a-SiO2 with a surface OH coverage of 4.1 per nm², tetrakis(ethylmethylamido)hafnium adsorbed on a full inhibitor layer of bis(dimethylamino)dimethylsilane (bound by SiMe2(NMe2)2 + H* → SiC4H12N* + C2H7N; 2.1 per nm²), 1.45 nm² cell
functional: transition-state theory on r²SCAN+rVV10
remark: not checked against measurements; one patch of a glass that a learned potential made; the slab has a lower form; with estimated vibrations
decadic logarithm of the molecular desorption rate constant in s⁻¹ at 150 °C: 12.4

bare W(110) surface, bis(ethylcyclopentadienyl)ruthenium adsorbed on a full inhibitor layer of butylphosphonic acid (bound by BuPO3H2 → PC4H10O3* + ½ H2; 5.4 per nm²), 1.48 nm² cell
functional: transition-state theory on optB88-vdW//r²SCAN+rVV10
remark: not checked against measurements; with estimated vibrations
decadic logarithm of the molecular desorption rate constant in s⁻¹ at 150 °C: 10.6
decadic logarithm of the molecular desorption rate constant in s⁻¹ at 250 °C: 12.1
decadic logarithm of the molecular desorption rate constant in s⁻¹ at 350 °C: 13.1

bare Cu(111) surface, tricarbonyl(trimethylenemethane)ruthenium adsorbed on a full inhibitor layer of hexafluoroacetylacetone (enol) (bound by Hhfac → C5HO2F6* + ½ H2; 2.7 per nm²), 1.48 nm² cell
functional: transition-state theory on optB88-vdW//r²SCAN+rVV10
remark: not checked against measurements; with estimated vibrations
decadic logarithm of the molecular desorption rate constant in s⁻¹ at 150 °C: 12.6

amorphous HfO2 with 6.7 OH per nm², carrying the product of MoOCl4 → MoOCl3* + Cl*, H2 adsorbed, 1.19 nm² cell
functional: transition-state theory on optB88-vdW//r²SCAN+rVV10
remark: not checked against measurements; one patch of a glass that a learned potential made; the precursor's own reaction is doubtful; the reference surface relaxed to a lower form
decadic logarithm of the molecular desorption rate constant in s⁻¹ at 150 °C: 11.9
decadic logarithm of the molecular desorption rate constant in s⁻¹ at 250 °C: 11.8
decadic logarithm of the molecular desorption rate constant in s⁻¹ at 350 °C: 11.7
decadic logarithm of the molecular desorption rate constant in s⁻¹ at 450 °C: 11.6

amorphous Si3N4 with 4.3 NH2 and 4.3 NH per nm², Mo(CO)6 adsorbed on a full inhibitor layer of 2,2,6,6-tetramethyl-3,5-heptanedione (enol) (bound by Hthd + NH2* → C11H19O2* + NH3; 1.7 per nm²), 1.16 nm² cell
functional: transition-state theory on optB88-vdW//r²SCAN+rVV10
remark: not checked against measurements; one patch of a glass that a learned potential made; the slab has a lower form; with estimated vibrations
decadic logarithm of the molecular desorption rate constant in s⁻¹ at 150 °C: 10.7
decadic logarithm of the molecular desorption rate constant in s⁻¹ at 250 °C: 11.8
decadic logarithm of the molecular desorption rate constant in s⁻¹ at 350 °C: 12.5

Si(100)-(2×1), with one H on each dimer atom, (cyclopentadienyl)tris(dimethylamido)hafnium adsorbed, 1.18 nm² cell
functional: transition-state theory on HSE06-D3(BJ)//r²SCAN+rVV10
remark: not checked against measurements
decadic logarithm of the molecular desorption rate constant in s⁻¹ at 150 °C: 10.6
decadic logarithm of the molecular desorption rate constant in s⁻¹ at 250 °C: 12.2

bare Ru(0001), (cyclopentadienyl)tris(dimethylamido)hafnium adsorbed on a full inhibitor layer of methanesulfonic acid (bound by MeSO3H → CH3SO3* + ½ H2; 5.7 per nm²), less one molecule per cell,, 1.57 nm² cell
functional: transition-state theory on r²SCAN+rVV10
remark: not checked against measurements; with estimated vibrations
decadic logarithm of the molecular desorption rate constant in s⁻¹ at 150 °C: 11.9

H-terminated Si0.5Ge0.5(100)-(2×1) (one H per dimer atom), Ge2H6 adsorbed, 1.22 nm² cell
functional: transition-state theory on r²SCAN+rVV10
remark: not checked against measurements; one random arrangement of the alloy
decadic logarithm of the molecular desorption rate constant in s⁻¹ at 150 °C: 12.7